Simulation summary

Crystal & Space group & Functional & Result \\
\hline
AgNpO$_2$(SeO$_3$) & P$\bar{1}$ & DFT (r2SCAN) & B/G 2.35; speed of longitudinal sound waves 3.68 km/s; transverse acoustic velocity 1.92 km/s; mean sound velocity v$_m$ 2.15 km/s; characteristic Debye temperature Θ 260 K; minimum lattice thermal conductivity κ$_{min}$ 0.69 W/(m·K) \\
SnP$_2$S$_6$ & R3 & r²SCAN+rVV10 & B/G 1.44; speed of longitudinal sound waves 3.96 km/s; transverse acoustic velocity 2.37 km/s; mean sound velocity v$_m$ 2.63 km/s; characteristic Debye temperature Θ 276 K; minimum lattice thermal conductivity κ$_{min}$ 0.61 W/(m·K) \\
Gd$_6$FeBi$_2$ & P$\bar{6}$2m & r²SCAN+rVV10 & ε$_2$ at 3 eV excluding the intraband (Drude) term 12; ε$_2$ at 5 eV excluding the intraband (Drude) term 8.3 \\
GaSbI & C2/m & DFT (r2SCAN) & non-SOC r2SCAN band gap 0.86 eV \\
Y$_3$HfNi$_8$ & R3m & DFT (r2SCAN) & DOS at the Fermi level (SOC included) 0.57 per eV per atom; cohesive energy E$_c$ including the spin-orbit interaction 4.93 eV per atom \\
BaCa$_2$Ag$_2$Sn$_2$ & R$\bar{3}$m & DFT (r2SCAN) & DOS at the Fermi level (SOC included) 0.12 per eV per atom \\
Al$_2$CrS$_4$ & I$\bar{4}$ & DFT (r2SCAN) & ΔH$_f$ -1.09 eV per atom \\
ZrTiSi & P4/nmm & DFT (r2SCAN) & mean Bader effective charge Q$_B$ of Zr 1.33 e; mean Bader effective charge Q$_B$ of Ti 0.80 e; mean Bader effective charge Q$_B$ of Si -2.13 e \\
C$_7$H$_2$BrF$_4$NO & P$\bar{1}$ & r²SCAN+rVV10 shifted to the HSE06 gap & calculated blueshift of the absorption onset from the bandgap 0.12 eV; optical absorption edge at 10 μm⁻¹ (direct transitions only) 3.81 eV; linear absorption coefficient (direct transitions, 589 nm) 0.00 per μm; η$_{max}$ of an ideal 0.5 μm thick solar cell (direct transitions only) 0.2 % \\
Y$_6$Ag$_5$Zn & Cmmm & DFT (r2SCAN) & absorption cross section per particle volume (C$_{abs}$/V) for a small sphere immersed in water, 400 to 700 nm 30 μm²/μm³; absorption cross section per particle volume (C$_{abs}$/V) for a small sphere immersed in water, 700 to 1350 nm 8.1 μm²/μm³ \\
TeSe$_2$ & P2 & r²SCAN+rVV10 & electron effective mass at 19° from the normal to the bc plane 0.14 m_0; electron effective mass along b 0.24 m_0; conduction-band effective mass at 19° from the c axis 0.28 m_0 \\
Cr$_2$Ni$_5$Rh & Immm & DFT (r2SCAN) & ΔH$_f$ 0.03 eV per atom \\